crystal & system & functional & remark & result \\
\hline
amorphous indium zinc oxide with an atomic In:Zn ratio of 5:1 & In atom (bonded to 6 O at 2.05 to 2.28 Å), defect-free, melt-quenched sample 6 & r2SCAN with semicore states & such values missed their lab check, which had only other elements; a learned potential made the glass & ¹¹⁵In NMR quadrupolar coupling parameter C_Q 205 MHz \\
a-InGaZnO (In:Ga:Zn = 3:1:1) & In atom (bonded to 5 O at 2.06 to 2.22 Å), defect-free, melt-quenched sample 7 & LAK on r2SCAN geometries & such values missed their lab check, which had only other elements; a learned potential made the glass & ¹¹⁵In NMR quadrupolar coupling parameter C_Q 290 MHz \\
a-InGaZnO (In:Ga:Zn = 3:2:1) & In atom (bonded to 5 O; to 6 O without the defect; 2.81 Å from the defect) at an O vacancy holding two H (charge 0; as two H on metals; the missing O was bonded to 2 In, 1 Ga and 1 Zn; nearest metals Zn at 1.7 Å, Ga at 2.0 Å, In at 2.8 Å, In at 2.8 Å and In at 3.2 Å) & LAK on r2SCAN geometries & such values missed their lab check, which had only other elements; a learned potential made the glass; includes a lasting rearrangement of the glass & ¹¹⁵In NMR quadrupolar coupling parameter C_Q 256 MHz \\
In$_2$O$_3$ with an amorphous structure & In atom (bonded to 5 O; to 6 O without the defect; 2.36 Å from the defect) at an O vacancy holding two H (charge +2; as one H on metal and a hydroxyl; the missing O was bonded to 4 In; nearest metals In at 2.1 Å, In at 2.1 Å, In at 2.4 Å, In at 2.6 Å and In at 3.5 Å) & LAK on r2SCAN geometries & such values missed their lab check, which had only other elements; a learned potential made the glass & ¹¹⁵In NMR quadrupolar coupling parameter C_Q 128 MHz \\
amorphous indium zinc oxide with an atomic In:Zn ratio of 2:1 & In atom (bonded to 5 O; 3.47 Å from the defect) at an O vacancy holding one H (charge +1; as H on metal; the missing O was bonded to 3 In; nearest metals In at 2.0 Å, In at 2.3 Å, In at 3.4 Å, In at 3.6 Å and In at 3.8 Å) & HSE06 on r2SCAN geometries & such values missed their lab check, which had only other elements; a learned potential made the glass & ¹¹⁵In NMR quadrupolar coupling parameter C_Q -216 MHz \\
amorphous indium gallium oxide with an atomic In:Ga ratio of 2:1 & In atom (bonded to 6 O; 3.48 Å from the defect) at an O vacancy (charge +2; the missing O was bonded to 2 In and 1 Ga; nearest metals In at 2.0 Å, In at 2.1 Å, Ga at 2.4 Å, In at 2.9 Å and Ga at 3.4 Å) & HSE06 on r2SCAN geometries & such values missed their lab check, which had only other elements; a learned potential made the glass; includes a lasting rearrangement of the glass & ¹¹⁵In NMR quadrupolar coupling parameter C_Q -173 MHz \\
a-InGaZnO (In:Ga:Zn = 10:1:1) & In atom (bonded to 6 O at 2.07 to 2.26 Å), defect-free, melt-quenched sample 6 & r2SCAN with semicore states & such values missed their lab check, which had only other elements; a learned potential made the glass & ¹¹⁵In NMR quadrupolar coupling parameter C_Q 93 MHz \\
a-InGaZnO (In:Ga:Zn = 4:1:1) & In atom (bonded to 5 O; to 6 O without the defect; 2.89 Å from the defect) at an O vacancy holding one H (charge +1; as H on metal; the missing O was bonded to 3 In; nearest metals In at 2.1 Å, In at 2.2 Å, In at 2.9 Å, In at 3.7 Å and In at 3.7 Å) & r²SCAN & such values missed their lab check, which had only other elements; a learned potential made the glass & ¹¹⁵In NMR quadrupolar coupling parameter C_Q -277 MHz; asymmetry parameter of the nuclear quadrupole interaction 0.80 \\